DFT results

GGA-PBEsol run on hydroxylated (101) face of α-cristobalite SiO2 with 4.9 OH nm⁻² present as single silanols, band of the antisymmetric C-H stretch of CH3 bonded to C (4 modes per cell) at the reacting site after the step O-H* + SiMe3(NEt2) → O-SiMe2(NEt2)* + CH4, 1.6 nm² cell (remark: not checked against measurements; the product may have lower forms) finished: infrared intensity (per cell, field normal to the surface) = 11 km/mol